DFT results

Compound & Space group & System & Functional & Volume [Å³/atom] \\
\hline
Na3HfF8 & Cmcm & -4.5% biaxial strain in the (010) plane & DFT-PBE & 14.9 \\
trigonal Ga1 In1 N1 Sb1 & P3m1, trigonal & -3% biaxial strain parallel to (0001) & DFT (LDA) & 20.3 \\
orthorhombic NbMo intermetallic & Cmmm, orthorhombic & - & DFT-PBE & 16.8 \\
tetragonal indium gallium phosphide (InGa2P3) & I-4m2, tetragonal & +1.5% biaxial strain parallel to (110) & DFT-PBEsol & 22.1 \\
B4P2AsSb & R3m & - & GFN1-xTB (tight binding) & 13.4 \\
monoclinic Ge1 O6 Si2 & C2, monoclinic & +1% biaxial strain parallel to (001) & rigid-ion Morse (force field) & 14.0 \\
trigonal gold gallium selenide (AuGaSe2) & P3m1, trigonal & - & PET-MAD-S 1.6 (machine-learned potential) & 25.5 \\
CaPbS2 & R-3m & - & DFT-PBEsol & 24.2 \\